Simulation summary

Task: estimate the PET-MAD-S 1.6 (machine-learned potential) result for NbSiC2 (space group #156) (ordered P3m1 structure with 38% unlike-atom pairs).
Answer: energy of formation -0.05 eV/atom

Task: estimate the HSE06@PBE result for calcium nitride chloride (Ca2NCl) (space group #164).
Answer: calculated band gap 3.36 eV

Q: What does HSE06 give for AuCrS2 (space group #166) (remark: not the ground state)?
A: The net moment is 0.75 μB/atom.

Q: What does r2SCAN give for InSbNAs (space group #156) (in the unit cell of InGaNAs)?
A: The density of states within about 0.2 eV of the Fermi level is 0.268 states/eV per atom.

Task: estimate the r2SCAN+rVV10 result for GeBi2Ga2Te7 (space group #156) (at 6 gigapascals).
Answer: lattice constant a 4.061 Å, lattice constant c 22.44 Å, density 7.895 g/cm³, mean distance to the nearest neighbour 2.859 Å, shortest distance from Bi to its first shell of neighbours 2.993 Å and longest distance from Bi to its first shell of neighbours 3.167 Å

Q: What does r2SCAN give for ordered Cd0.5Zn0.5O (space group #115) (shear strain of +3% between the [110] and [001] directions)?
A: The calculated band gap is 0.36 eV.

Q: What does PET-OMat-S (machine-learned potential) give for CoAg (space group P-6m2)?
A: The volume is 14.6 Å³/atom.

Task: estimate the r2SCAN result for ordered Zn0.25Cd0.75Te (space group #215).
Answer: lattice constant a 6.450 Å, density 5.650 g/cm³ and mean distance to the nearest neighbour 2.734 Å

Task: estimate the HSE06 result for vanadium trifluoride oxide (VOF3) (space group #30) ((100)-plane biaxial strain: +1.5%).
Answer: calculated smallest direct gap 3.529 eV

Task: estimate the AM05 result for CdMnO2 (space group #166).
Answer: mean Fermi velocity 2.423 10⁵ m/s and largest spin moment on one atom 4.113 μB

Task: estimate the LDA result for HfZr2VS8 (space group #156).
Answer: net moment 0.09 μB/atom

Q: What does r2SCAN+rVV10 give for AuAsP2Se7 (space group C2) (remark: doubtful: it includes the strain energy of another functional's geometry)?
A: The energy of formation is 0.04 eV/atom.